When the removal of one surface atom as NH3(g) on GaN(10-10) passivated by one OH on each outermost Ga and one H on each outermost N, with 6.1 HF per nm² adsorbed (surface unit cell of 0.99 nm²) is calculated with r2SCAN+rVV10 (remark: not checked against measurements; a rebuilt layer, which a real surface needn't reach; an upper bound), the removal energy (at the easiest site found, with any ligands taken from the surface) is 1.14 eV. We ran RPBE//r2SCAN+rVV10 on the removal of one surface atom as GeCl4(g) on partially Cl-substituted Ge(100)-(2×1):H (one H per dimer atom, 4.7 H nm⁻² exchanged for Cl) (surface unit cell of 1.28 nm²) (remark: not checked against measurements; an upper bound) and found that its removal energy (at the easiest site found, with any ligands taken from the surface) is 2.94 eV.